{"compound": "Cs2BiAuF6 (cesium bismuth gold fluoride)", "space_group": "Fm-3m", "method": "r²SCAN", "ion-clamped dielectric constant (r²SCAN)": 3.27}
{"compound": "KSi (potassium monosilicide)", "space_group": "P-43n", "method": "r²SCAN", "ion-clamped dielectric constant (r²SCAN)": 5.43}